Calculated properties

[HSE06] Au4Ag4Sn [I4/mmm], neutral Ag vacancy, 27-atom cell, from the pure elements (remark: doubtful: it includes the strain energy of another functional's geometry): ΔEf = 0.67 eV